DFT results

At the r2SCAN+rVV10 level, rhombohedral AgInSe₂ in R3m (element: Ag) shows a lowest phonon frequency among zone-center optical and cell-doubling modes (dispersion-corrected r2SCAN) of 11 cm⁻¹.
At the r2SCAN+rVV10 level, cubic Cs₂AgAu in Fm-3m (element: Ag) shows a lowest phonon frequency among zone-center optical and cell-doubling modes (dispersion-corrected r2SCAN) of 10 cm⁻¹.
According to r2SCAN+rVV10, NaCuIn2Te4 in I-42m (element: Cu) has a lowest phonon frequency among zone-center optical and cell-doubling modes (dispersion-corrected r2SCAN) of 26 cm⁻¹.